Computed values

Si(100)-(2×1):H with one H per dimer atom, reaction BCl3 → BCl2* + Cl*, lateral cell area: 1.18 nm² / HSE06-D3(BJ)//r2SCAN+rVV10 (remark: r2SCAN+rVV10 missed its lab check on barriers) / activation barrier (from the adsorbed state) 1.83 eV / transition-state energy (relative to the separated reactants) 1.47 eV
H-terminated Si0.5Ge0.5(001)-(2×1), pseudomorphically strained to Si (−2.0%), reaction SiCl2(g) + H* → SiHCl2* (insertion in a surface bond) at a surface Si atom, 2.36 nm² slab cell / r2SCAN+rVV10 (remark: not checked against measurements; one random arrangement of the alloy) / activation barrier (from the adsorbed state) 0.59 eV / transition-state energy (relative to the separated reactants) -0.06 eV / reverse barrier 1.97 eV / overall barrier (largest rise from any state to a later one) 0.59 eV
H-terminated Ge(100)-(2×1) with one H per dimer atom, reaction Ge-H* + AlMe3 → Ge-AlMe2* + CH4 (ligand exchange on a hydrogen-ended surface), 1.28 nm² slab cell / ωB97M-V//r2SCAN+rVV10 with a CCSD(T) cluster correction (remark: not checked against measurements) / activation barrier (from the adsorbed state) 1.08 eV / transition-state energy (relative to the separated reactants) 0.46 eV / reverse barrier (from the adsorbed products) 1.66 eV / overall barrier (largest rise from any state to a later one, desorption included) 1.08 eV
a-Al2O3 slab with 7.2 surface OH per nm², reaction C2H3O2* + H* → AcOH at a full inhibitor layer of acetic acid (bound by AcOH + OH* → C2H3O2* + H2O; 5.4 per nm²), lateral cell area: 1.11 nm² / HSE06-D3(BJ)//r2SCAN+rVV10 (remark: r2SCAN+rVV10 missed its lab check on layers' densities and losses; an unconfirmed saddle; one patch of a glass that a learned potential made; the slab has a lower form) / activation barrier 1.77 eV
α-cristobalite SiO2(101) with 4.9 single silanols per nm², reaction O-HfI3* + H2O → O-HfI2(OH)* + HI (co-reactant's ligand exchange; following O-H* + HfI4 → O-HfI3* + HI; the grafted Hf is bonded to one O and one OH of the surface), 1.63 nm² cell / HSE06-D3(BJ)//r2SCAN+rVV10 (remark: r2SCAN+rVV10 missed its lab check on barriers) / activation barrier (from the adsorbed state) 1.13 eV / transition-state energy (relative to the separated reactants) -0.02 eV / reverse barrier (from an intermediate) 0.31 eV / overall barrier (largest rise from any state to a later one, desorption included) 1.39 eV
Ru(0001), with a quarter layer of O in hcp hollows (2×2), reaction H2O → OH* + H* (dissociative adsorption), 1.01 nm² cell / RPBE//r2SCAN+rVV10 (remark: r2SCAN+rVV10 missed its lab check on barriers) / activation barrier (from the adsorbed state) 0.78 eV / transition-state energy (relative to the separated reactants) 0.45 eV / reverse barrier 0.02 eV
bare Co(0001), reaction MoF6 → MoF5* + F*, 0.84 nm² cell / r2SCAN+rVV10 (remark: this method missed its lab check on barriers) / activation barrier (from the adsorbed state) 0.35 eV / transition-state energy (relative to the separated reactants) -1.48 eV
bare Cu2O(111), ligand transfer O* + SF4 → O-SF3* + F*, which hands F to a top Cu atom (originally bonded to 1 O), 1.24 nm² cell / rev-vdW-DF2//r2SCAN+rVV10 (remark: not checked against measurements; a barrierless path may exist; much of the barrier may be the way back from a partly reacted state) / activation barrier (from the adsorbed state) 0.67 eV / transition-state energy (relative to the separated reactants) -0.18 eV
amorphous HfO2 with 6.7 OH per nm², reaction C3H7Cl2OSi* + H2O → C3H8Cl2OSi + OH* at a full inhibitor layer of trichloro(propyl)silane (bound by Si(nPr)Cl3 + H* → SiC3H7Cl2* + HCl; 2.5 per nm²), 1.19 nm² cell / rev-vdW-DF2//r2SCAN+rVV10 (remark: r2SCAN+rVV10 missed its lab check on layers' densities and losses; one patch of a glass that a learned potential made) / activation barrier (from the adsorbed state) 0.93 eV / transition-state energy (relative to the separated reactants) 0.29 eV / reaction energy (from the separated reactants to the adsorbed products) 0.13 eV / reaction energy (from the separated reactants to the separated products) 0.85 eV / desorption energy of the gaseous product 0.71 eV
ZnF2(110) facet, ligand transfer F* + Hhfac → hfac* + HF, which hands hfac to a top Zn atom (originally bonded to 5 F), lateral cell area of 1.65 nm² / RPBE//r2SCAN+rVV10 (remark: r2SCAN+rVV10 missed its lab check on barriers; a lower path may exist; no saddle was found; the product has a lower form) / activation barrier (from the adsorbed state) 0.59 eV / overall barrier (largest rise from any state to a later one, desorption included) 1.02 eV
bare TiN(100) slab, reaction HBpin → C6H12BO2* + H* (by C-H scission, on the surface's metal atoms; HBpin = pinacolborane), lateral cell area: 1.16 nm² / RPBE//r2SCAN+rVV10 (remark: r2SCAN+rVV10 missed its lab check on barriers) / activation barrier (from the adsorbed state) 2.30 eV / transition-state energy (relative to the separated reactants) 2.48 eV
a-Si3N4 with an areal density of 4.3 per nm² for NH2 and 4.3 per nm² for NH, reaction RuO4 → RuO4* (in which the surface's Si-N bond parts) at a full inhibitor layer of butanoic acid (bound by nPrCOOH + NH2* → C4H7O2* + NH3; 4.3 per nm²), less one molecule per cell,, lateral cell area: 1.16 nm² / HSE06-D3(BJ)//r2SCAN+rVV10 (remark: not checked against measurements; from a constrained structure, not a true saddle; its edge-sharing tetrahedra may be unusually reactive; its electronic state is in doubt; one patch of a glass that a learned potential made; other bonds change too; the slab has a lower form) / activation barrier (from the adsorbed state) 3.39 eV
Cu(100) at a terrace loading of 1.0 I/nm², etch step *Cu + *I → CuI(g) (the Cu is an adatom, and takes I from the terrace), lateral cell area of 1.01 nm² / RPBE//r2SCAN+rVV10 (remark: not checked against measurements; a higher saddle may lie on the way) / activation barrier 0.12 eV / reverse barrier (from the adsorbed products) 0.05 eV / overall barrier (largest rise from any state to a later one, desorption included) 2.08 eV
otherwise clean GaN(10-10), reaction NH3(g) + CH3* → NH2* + CH4(g) (exchange with a surface group; the molecule's H atom bonds to the surface group's C atom, and the rest of the molecule stays on the surface) at a surface Al atom next to N, a neighbouring N bears H, 1.32 nm² cell / HSE06-D3(BJ)//r2SCAN+rVV10 (remark: not checked against measurements) / activation barrier (from the adsorbed state) 1.40 eV / transition-state energy (relative to the separated reactants) -0.32 eV / reverse barrier (from the adsorbed products) 0.76 eV
bare Mo(110), reaction MoCl5 → MoCl4* + Cl* at a full inhibitor layer of phenol (bound by phenol → C6H5O* + ½ H2; 2.6 per nm²), 1.54 nm² cell / r2SCAN+rVV10 (remark: not checked against measurements; the adsorbed precursor is ionized, so this holds only at about one per cell) / activation barrier (from the adsorbed state) 0.49 eV
adsorbate-free AlN(10-10), reaction N2H4(g) → N2H3* + H* (dissociative adsorption; N2H3 goes to the Al atom and H to the N atom) at two bonded surface atoms (bare Al and bare N), 1.23 nm² slab cell / rev-vdW-DF2//r2SCAN+rVV10 (remark: r2SCAN+rVV10 missed its lab check on barriers) / activation barrier (from the adsorbed state) 0.50 eV / transition-state energy (relative to the separated reactants) -2.04 eV / reverse barrier 1.42 eV
BPSG oxide with atomic ratios B/Si = 3/14 and P/Si = 2/14 (simulation cell Si28B6P4O75), reaction Si-O + NH3 → Si-NH2 + H-O of one molecule with one Si-O bond, one bond chosen as representative, 1.61 Å long, coordination 4 O at the attacked Si and 2 Si at the leaving O, angle at that O 150° / PBE0-D3(BJ) on r2SCAN+rVV10 geometries (remark: barely checked against measurements; the glass is a bond-switching model; other bonds change too; probably about 0.2 eV too low, to judge by coupled cluster on molecules; includes the molecule's move from another atom, where it may react more easily) / activation barrier (from the molecule's lowest state beside the bond) 2.21 eV
bare palladium (111) facet, etch step SF6(g) → F (on 1 Pd) + F (on 3 Pd) + SF4 (on 1 Pd), where the SF4 is held only through its F, with no bond from its S to the surface (SF6 breaking its S-F bond), lateral cell area of 1.05 nm² / RPBE//r2SCAN+rVV10 (remark: not checked against measurements; its electronic state is in doubt) / activation barrier (from the adsorbed state) 0.80 eV / transition-state energy (relative to the separated reactants) 1.04 eV / reverse barrier 0.88 eV / overall barrier (largest rise from any state to a later one) 1.04 eV
non-crystalline sp² BN, reaction B-N + NH3 → B-NH2 + H-N of one molecule with one B-N bond, at the bond site of the lowest-energy saddle point identified / r2SCAN+rVV10 (remark: barely checked against measurements; the glass is a bond-switching model; probably about 0.2 eV too low, to judge by coupled cluster on molecules) / activation barrier (from the molecule's lowest state beside the bond) 0.23 eV
hydroxylated ZrO2(-111) in the monoclinic phase, with 4.5 bridging OH/nm², reaction O-H* + RuCp2 → O-Ru(C5H5)* + CpH (RuCp2 = bis(cyclopentadienyl)ruthenium), lateral cell area: 1.33 nm² / rev-vdW-DF2//r2SCAN+rVV10 (remark: r2SCAN+rVV10 missed its lab check on barriers) / activation barrier (from the adsorbed state) 1.90 eV / transition-state energy (relative to the separated reactants) 1.19 eV
F-terminated bixbyite In2O3(111) (3.4 F nm⁻²), ligand transfer F* + SiHCl(CH3)2 → Cl* + SiHF(CH3)2, which hands Cl to a top In atom (originally bonded to 3 O and 3 F), lateral cell area of 1.78 nm² / ωB97M-V//r2SCAN+rVV10 (remark: r2SCAN+rVV10 missed its lab check on barriers) / activation barrier (from the adsorbed state) 0.80 eV / transition-state energy (relative to the separated reactants) 0.27 eV / reverse barrier (from the adsorbed products) 1.74 eV / overall barrier (largest rise from any state to a later one, desorption included) 0.80 eV
(3 OH + 1 H2O) per 4 top Ga atoms on GaN(0001), reaction OH* + aniline → NHPh* + H2O, lateral cell area: 1.05 nm² / ωB97M-V//r2SCAN+rVV10 (remark: r2SCAN+rVV10 missed its lab check on barriers; other bonds change too; the polar slab has an unscreened field; the slab has a lower form) / activation barrier (from the adsorbed state) 1.27 eV / transition-state energy (relative to the separated reactants) 0.54 eV
clean (110) surface of tungsten, reaction SiMe2(NMe2)2 → SiMe2(NMe2)* + NMe2* (SiMe2(NMe2)2 = bis(dimethylamino)dimethylsilane), lateral cell area: 1.13 nm² / RPBE//r2SCAN+rVV10 (remark: r2SCAN+rVV10 missed its lab check on barriers; crowded by its periodic images) / activation barrier (from the adsorbed state) 0.42 eV / transition-state energy (relative to the separated reactants) 1.04 eV
bare C54-TiSi2(001), etch step HF(g) → F (on 1 Ti) + H (on 1 Si) (HF breaking its H-F bond), lateral cell area of 1.57 nm² / rev-vdW-DF2//r2SCAN+rVV10 (remark: not checked against measurements; a barrierless path may exist; the surface is metastable, as it has a lower form) / activation barrier (from the adsorbed state) 0.02 eV / transition-state energy (relative to the separated reactants) -0.61 eV / reverse barrier 1.43 eV
OH-terminated anatase TiO2(001) with 4.7 terminal OH groups per nm², reaction O-H* + O-TiCl3* → (O)2TiCl2* + HCl (later ligand exchange; following O-H* + TiCl4 → O-TiCl3* + HCl; the grafted Ti is bonded to one O and one OH of the surface), 1.28 nm² slab cell / HSE06-D3(BJ)//r2SCAN+rVV10 (remark: r2SCAN+rVV10 missed its lab check on barriers) / activation barrier 0.47 eV / reverse barrier (from the adsorbed products) 0.42 eV / overall barrier (largest rise from any state to a later one, desorption included) 0.47 eV
adsorbate-free GaN(11-20), reaction Mg (adatom) + Ga (top layer) → Mg (top layer) + Ga (adatom) (an adatom's exchange into the top layer), 1.14 nm² slab cell / RPBE//r2SCAN+rVV10 (remark: not checked against measurements) / activation barrier 0.56 eV / reverse barrier 1.43 eV
disordered RuO2 on Ru(0001) with an OH density of 3.8 nm⁻² (ruthenium native-oxide model), reaction RuO4 → RuO3* + O*, lateral cell area: 1.57 nm² / optB88-vdW//r2SCAN+rVV10 (remark: r2SCAN+rVV10 missed its lab check on barriers; a structure isn't fully relaxed; includes a rearrangement of the surface; its electronic state is in doubt; one patch of a glass that a learned potential made) / activation barrier (from the adsorbed state) 0.63 eV
Pt(111) at a terrace loading of 0.9 F/nm², etch step *PtF5 + *F → PtF6(g) (the Pt is an adatom, and takes F from the terrace), lateral cell area of 1.07 nm² / r2SCAN+rVV10 (remark: not checked against measurements; a higher saddle may lie on the way; a lower path may exist; its electronic state is in doubt; other bonds change too) / activation barrier 0.87 eV / reverse barrier (from the adsorbed products) 0.77 eV
a-Ta2O5 slab with 4.7 surface OH per nm², reaction O-H* + MoOF4 → O-MoF4(OH)*, lateral cell area: 1.27 nm² / r2SCAN+rVV10 (remark: this method missed its lab check on barriers; a lower path may exist; a proton moves first, over the path's highest saddle; includes a surface proton's move; one patch of a glass that a learned potential made; other bonds change too; the slab has a lower form) / activation barrier (from the adsorbed state) 0.37 eV
amorphous MgAl2O4, reaction Mg-O + H2O → Mg-OH + H-O of one molecule with one Mg-O bond, at one 2.27 Å bond picked for a low transition state, with the attacked Mg bonded to 5 O, and the leaving O to 2 Al and 2 Mg at angles of 86°, 89° and 127° to the bond / r2SCAN on r2SCAN+rVV10 geometries (remark: barely checked against measurements; a learned potential made the glass; other bonds change too; probably about 0.2 eV too low, to judge by coupled cluster on molecules; the search is unsure in glasses with a metal; next to no barrier is left with zero-point energy) / activation barrier (from the molecule's lowest state beside the bond) 0.02 eV
otherwise H-covered 4H-SiC(11-20), reaction Cl* + H* → HCl(g) (recombinative desorption) at two bonded surface atoms (Si-Cl and C-H), 1.07 nm² cell / RPBE//r2SCAN+rVV10 (remark: r2SCAN+rVV10 missed its lab check on barriers; no saddle was found) / activation barrier 3.26 eV
amorphous SiOₓ with x = 1.75 (modelled as Si40O70), reaction Si-Si + H2O → Si-OH + H-Si of one molecule with one Si-Si bond, at the bond with the lowest transition state found / r2SCAN on r2SCAN+rVV10 geometries (remark: barely checked against measurements; the glass is a bond-switching model; probably about 0.2 eV too low, to judge by coupled cluster on molecules) / activation barrier (from the molecule's lowest state beside the bond) 2.05 eV